Simulation summary

compound, case, method, result
aqueous [WO(C6H4O2)(OH)(H2O)2] complex, "distorted octahedral, doublet, ligand bound by 2 phenolic O; ligand, in any protonation state: catecholate", ωB97M-V/SMD//B3LYP-D4 with no outer waters, intrinsic atomic orbital charge on W 1.90 e; intrinsic atomic orbital charge on the catecholate ligand -1.08 e; mean intrinsic atomic orbital charge per water ligand 0.18 e; intrinsic atomic orbital charge on the hydroxide ligand -0.48 e; intrinsic atomic orbital charge on the oxo ligand -0.69 e; intrinsic atomic orbital charge on the most positive H 0.452 e
[WO2(H2SiO4)(H3SiO4)(OH)(H2O)]²⁻ in aqueous solution, "distorted octahedral, singlet, ligand bound by 2 O, protonated at O ×5; ligand, in any protonation state: silicate", ωB97M-V/SMD//B3LYP-D4 with no outer waters, intrinsic atomic orbital charge on W 2.05 e; intrinsic atomic orbital charge on the H3SiO4 ligand -0.68 e; intrinsic atomic orbital charge on the H2SiO4 ligand -1.32 e; mean intrinsic atomic orbital charge per oxo ligand -0.78 e; intrinsic atomic orbital charge on the hydroxide ligand -0.50 e; intrinsic atomic orbital charge on the water ligand 0.01 e